{"compound": "CaIrGe2", "space_group": "No. 63", "method": "r2SCAN", "average net Bader charge per Ca atom [e]": 1.44, "average net Bader charge per Ir atom [e]": -1.30, "average net Bader charge per Ge atom [e]": -0.07}
{"compound": "TiNb2Ge2", "space_group": "No. 127", "method": "r2SCAN", "average net Bader charge per Ti atom [e]": 1.16, "average net Bader charge per Nb atom [e]": 0.71, "average net Bader charge per Ge atom [e]": -1.29}
{"compound": "Rb3Mn2Cl8", "space_group": "C2/m", "method": "r2SCAN+U+rVV10", "average net Bader charge per Rb atom [e]": 0.88, "average net Bader charge per Mn atom [e]": 1.47, "average net Bader charge per Cl atom [e]": -0.70}
{"compound": "silver manganese phosphate", "space_group": "No. 2", "method": "r2SCAN+U", "average net Bader charge per Ag atom [e]": 0.70, "average net Bader charge per Mn atom [e]": 1.59, "average net Bader charge per P atom [e]": 3.86, "average net Bader charge per O atom [e]": -1.54}